{"compound": "Ge2MgN4Pb", "space_group": "Cm", "system": "under 5 GPa pressure", "method": "MACE-MPA-0 (machine-learned potential)", "volume [Å³ per atom]": 13.5}
{"compound": "Ca2O6SnZr", "space_group": "Amm2", "method": "PBEsol", "mean electron effective mass [electron masses]": 0.41}
{"compound": "MoSe4Te4W3", "space_group": "Pm", "system": "+2.4% strain along the [100] axis, no transverse cell relaxation", "method": "rev-vdW-DF2", "mean distance to the nearest neighbour [Å]": 2.615, "shortest distance from Se to its first shell of neighbours [Å]": 2.556, "longest distance from Se to its first shell of neighbours [Å]": 2.572}
{"compound": "V6PN2", "space_group": "P312", "method": "LDA", "volume [Å³ per atom]": 11.2}
{"compound": "CdCuO3Sn", "space_group": "P4mm", "method": "r2SCAN+D3(BJ)", "volume [Å³ per atom]": 13.0}
{"compound": "CuIn2O4", "space_group": "Fd-3m", "method": "LDA", "remark": "doubtful: it includes the strain energy of another functional's geometry", "formation energy [eV per atom]": -1.36}
{"compound": "AsCrSe4", "system": "2D sheet, in-plane ε_xx = ε_yy = +1.5%", "method": "PBEsol", "density of states within about 0.2 eV of the Fermi level [states/eV per atom]": 0.500, "spin polarisation near the Fermi level [%]": 23.55, "largest spin moment on one atom [μB]": 2.363, "energy relative to the unstrained cell [meV/atom]": 4.414, "mean in-plane stress, positive in tension [N/m]": 1.297}
{"compound": "AlB2", "space_group": "P6/mmm", "system": "(10-10) in-plane biaxial strain of +1.5%", "method": "WC", "calculated band gap [eV]": 0.00}